ordered Ge0.75Si0.25O2 (R-3), antimony incorporated on the germanium sublattice (Sb_Ge), on 1 of 6 sublattice sites | SCAN | calculated largest energy gap near the Fermi level 1.168 eV | calculated ε(lowest unoccupied) − ε(highest occupied) 0.000 eV
zincblende cadmium selenide (F-43m) | PBE0 | calculated energy band gap 2.04 eV; vs experiment: band gap 1.7 eV (zincblende, 300 K)